| Formula | Theory | Remark | Decadic logarithm of the maximum rate coefficient in s⁻¹ at 300 °C in 100 Pa of N2 |
|---|---|---|---|
| gas-phase reaction CHCCHCCO → CHCCHC + CO | a collision-limit estimate on r2SCAN-D4//PBE0-D3(BJ) with Lindemann falloff | not checked against measurements; a species has a lower, rearranged form; the products need a change of spin | -18.8 |
| gas-phase reaction CH3C(CH2)CH3 → CH3C(CH2)CH2 + H | a collision-limit estimate on ωB97M(2)//PBE0-D3(BJ) with Lindemann falloff | not checked against measurements | -17.0 |
| gas-phase reaction HfI3 → HfI2 + I | a collision-limit estimate on ωB97M(2)//PBE0-D3(BJ) with Lindemann falloff | not checked against measurements | -18.6 |
| gas-phase reaction CH2CCHNCH2 → CH2CCH + CH2N | a collision-limit estimate on ωB97M-V//PBE0-D3(BJ) with Lindemann falloff | not checked against measurements | -6.3 |
| gas-phase reaction Nb((CH3)3CN)(N(CH3)2)3 → Nb((CH3)3CN)(CH3NCH2)(N(CH3)2) + HN(CH3)2 | transition-state theory on CCSD(T)//PBE0-D3(BJ) with Lindemann falloff | the same calculation in ωB97M-V missed its lab check on main-group rates; the saddle lies below the separated products | -1.8 |